When a surface Rh atom (bonded to 9 Rh, and to C of the adsorbate; 0.1 Å above the adsorbate-free surface's top heavy atom; one of 6 alike) beside reacted Mo(CO)6 (split into C4MoO4 (on Rh) and 2 × CO (on Rh)) on adsorbate-free Rh (111) facet (coverage 1.01 × 10¹⁴ cm⁻²) is calculated with r²SCAN ΔSCF on r²SCAN+rVV10 geometries (remark: its lab check passed, but had no case like this; other products may be lower), the Fermi-referenced Rh 3d5/2 XPS binding energy calibrated to a single measured peak is 306.89 eV, the XPS chemical shift of Rh 3d5/2 from the substrate component is -0.33 eV, the initial-state component of the Rh 3d5/2 binding energy shift with respect to the substrate line is -0.47 eV and the final-state component of the Rh 3d5/2 CLS (referenced to the substrate line) is 0.14 eV.